compound & symmetry & case & method & remark & result \\
\hline
In3GaP4 & Amm2 & - & PBEsol & - & modulus of rigidity (Hill average) 35.75 GPa; Young's modulus (Voigt–Reuss–Hill average) 91.68 GPa; Poisson's ratio (Voigt–Reuss–Hill average) 0.282; Vickers hardness (empirical model) 5.399 GPa; longitudinal sound velocity v$_l$ (polycrystalline) 5.033 km s⁻¹; polycrystalline transverse sound velocity 2.773 km s⁻¹ \\
δ′-NbN & P63/mmc & (10-10) surface, 7.7 Å film & r2SCAN & - & density of states within about 0.2 eV of the Fermi energy 0.399 states/eV per atom \\
ordered In$_{0.8}$Al$_{0.2}$P$_{0.8}$Sb$_{0.2}$(100) & I-4 & film 14.0 angstroms in thickness & PBEsol & - & IP 4.58 eV \\
TiSiO4 & P2/c & - & SCAN & doubtful: it includes the strain energy of another functional's geometry & E$_f$ -3.10 eV per atom \\
SnGe$_2$Te$_3$(010) & Cm & film 4.3 angstroms in thickness & HSE06 & - & electron affinity χ 3.90 eV \\
Ga$_2$AlSb$_3$ & Imm2 & - & HSE06@PBE & - & calculated bandgap energy 1.07 eV \\
CdZnO2 & R3m & (11-20) surface, 10.1 Å film & PBEsol & - & average distance from each atom to its closest neighbor 1.974 Å; film thickness (nucleus to nucleus) 8.891 Å; shortest interatomic distance 1.854 Å \\
ordered Sc$_{0.5}$In$_{0.5}$N & Pmmn & - & PBEsol & - & E$_f$ -0.95 eV per atom \\
CdGeSe$_2$ & R3m & 2D sheet, 2L & LDA & doubtful & WF 6.05 eV \\
Sn2Ge3SiN8 & Pm & - & PET-MAD-S 1.6 (machine-learned potential) & - & V/N 13.3 A^3/atom \\
ordered AlAs$_{0.25}$P$_{0.75}$ & P-43m & - & LDA & - & calculated density 2.774 g/cc; average distance from each atom to its closest neighbor 2.369 Å; lattice parameter a 5.485 Å; mean bond length at the P site for 4-fold coordination 2.362 Å; mean bond length at the As site for 4-fold coordination 2.415 Å \\
ordered AlAs$_{0.2}$P$_{0.8}$ & Cm & - & PBE0 & - & calculated bandgap energy 2.69 eV \\